DFT results

| Formula | Symmetry | Case | Method | Remark | Result | lab value |
|---|---|---|---|---|---|---|
| WBO4 | I-4, tetragonal | - | r2SCAN meta-GGA | - | unit-cell parameter c 6.179 Å; ρ_calc 4.553 g/cc; average nearest-neighbor distance 1.521 Å; avg. distance from W to its 4 NNs 1.830 Å | - |
| SrAgBi | P6_3mc, hexagonal | - | DFT (PBEsol) | doubtful | unit-cell parameter c 8.198 Å | - |
| HgAsP | Pbcm, orthorhombic | superlattice period 2 + 2 | DFT (PBEsol) | doubtful | unit-cell parameter c 13.07 Å | - |
| WPd2Cd | R-3m | - | r2SCAN meta-GGA | doubtful | unit-cell parameter c 27.45 Å | - |
| FeNiAu2 | P4mm, tetragonal | - | DFT (PBEsol) | doubtful | unit-cell parameter c 7.326 Å | - |
| Hf4RuRh3 | Amm2, orthorhombic | - | r2SCAN meta-GGA | doubtful | unit-cell parameter c 19.54 Å | - |
| SrPbBr | R-3m | - | DFT (PBEsol) | doubtful | unit-cell parameter c 30.08 Å | - |
| La2Pt2CuAuZn4 | P-4m2, tetragonal | superlattice period 1 + 1 | r2SCAN meta-GGA | doubtful | unit-cell parameter c 11.18 Å | - |
| tetragonal AgGaS2 | - | - | HSE06 hybrid DFT | doubtful: two programs disagree under PBEsol | unit-cell parameter c 10.45 Å; avg. distance from Ga to its 4 NNs 2.289 Å | c = 10.28 Å |
| ZnHfO3 | R3c, rhombohedral | - | HSE06 hybrid DFT | doubtful: two programs disagree under PBEsol | unit-cell parameter c 14.30 Å | - |
| Co2InS2 | I4/mmm | - | DFT (PBEsol) | doubtful | unit-cell parameter c 12.54 Å | - |
| AlB2-type CrB2 | - | - | DFT (PBEsol) | doubtful | unit-cell parameter c 2.919 Å | a = 2.97, c = 3.074 Å (AlB2 type) |
| Au4TiCu | C2/m, monoclinic | superlattice period 2 + 2 | DFT (PBEsol) | doubtful | unit-cell parameter c 8.147 Å | - |